VTiNbS$_6$ in Cm, No. 8 / LDA (remark: doubtful: the smearing may have much effect on the result) / density of states within about 0.2 eV of the Fermi level 0.866 states/eV per atom / spin polarisation near the Fermi level 1.58 % / largest spin moment on one atom 0.334 μB
VWZr$_2$C$_4$ in R$\bar{3}$m, No. 166 / PBEsol / density of states within about 0.2 eV of the Fermi level 0.382 states/eV per atom
L12 FePt3 in Pm-3m, -0.8% biaxial strain in the (001) plane / r2SCAN (remark: not the ground state) / density of states within about 0.2 eV of the Fermi level 0.582 states/eV per atom / mean Fermi velocity 4.906 10⁵ m/s / spin polarisation near the Fermi level -12.79 % / largest spin moment on one atom 3.642 μB; vs lab value: unstrained FePt3 (Cu3Au type, Pm-3m): ordered moment 3.3 μB (for Fe, atomically ordered, neutron diffraction)
α-SnO in P4/nmm, -2.4% uniaxial strain along [110] / r2SCAN+D3(BJ) / density of states within about 0.2 eV of the Fermi level 0.039 states/eV per atom / energy relative to the unstrained cell 6.161 meV/atom / uniaxial stress, positive in tension -4.748 GPa